1. In2PbTe4Th [P2/m, no. 10], I substitutional on Te (next to 3 In, 2 Pb and 1 Th), 1 out of 16: DFT (PBEsol) (remark: doubtful) substitution energy E_sub -0.04 eV
2. AgCo2NiF8, (010) film, about 10 Å thick (on the ordered crystal's own axes), with H for the outermost F: HISS computed electronic band gap 0.00 eV
3. HgMgSe2 [I-42d, no. 122]: DFT (r2SCAN) V/N 27.9 A^3/atom
4. Cs2O6PdTe [P-3m1, no. 164]: DFT (r2SCAN) electron band mass 4.33 m0
5. InSSb [C2/m, no. 12], atomically thin sheet, 1L nanosheet: optB86b-vdW (remark: doubtful: it includes the strain energy of another functional's geometry) formation enthalpy -0.25 eV per atom
6. NaCl-type uranium arsenide: DFT (PBEsol) net magnetization 1.10 μB/atom
7. Hf2N4NbZr [P4/mmm, no. 123], neutral Nb-on-Zr antisite defect, 32-atom host supercell, chemical potentials taken from the elemental phases: PET-OMat-S (machine-learned potential) defect formation energy 1.62 eV
8. α-nickel molybdate [C2/m, no. 12], Li substitutional on Mo (site 1 of 2), 1 out of 4: PBE0-1/3 (remark: doubtful: the cells may be in different spin or electronic states, so their differences needn't come from the stated change) computed maximum gap around the Fermi energy 3.834 eV, computed E_LUMO − E_HOMO 3.834 eV, total magnetization of the cell 5 Bohr magnetons [expt.: undoped NiMoO4 (C2/m): band gap 2.2 eV]
9. Hf5Rh4Ru [P4/mmm, no. 123]: hybrid DFT (HSE06) (remark: doubtful: it includes the strain energy of another functional's geometry) formation enthalpy -0.99 eV per atom
10. CsCl-type ruthenium monosilicide, Cu substitutional on Si, 1 out of 16: DFT (PBEsol) (remark: doubtful) substitution energy E_sub 1.24 eV
11. AgCu9 [Pmmm, no. 47]: DFT (r2SCAN) unit cell dimension a 2.583 angstrom, b lattice parameter 3.574 angstrom, unit cell dimension c 13.07 angstrom
12. AsLiSr [Pnma, no. 62], (010) face, thickness t = 6.7 Å: hybrid DFT (HSE06) computed electronic band gap 1.61 eV
13. cadmium silicon phosphide chalcopyrite, Ga substitutional on Si, 1 out of 8: r2SCAN+D3(BJ) substitution energy E_sub 0.77 eV
14. InSbTe3 [Pnma, no. 62], atomically thin sheet, 3 layers thick: BEEF-vdW hole effective mass (harmonic mean over directions) 0.361 m0
15. Ir5Ru [Cmmm, no. 65], (100) face, thickness t = 5.7 Å: rMS-RPBEl electronic density of states near the Fermi level (within about 0.2 eV) 1.158 states/eV per atom
16. Ag4Au4Sn [I4/mmm, no. 139], (110) face, thickness t = 12.6 Å: DFT (PBEsol) surface energy 1.20 J m-2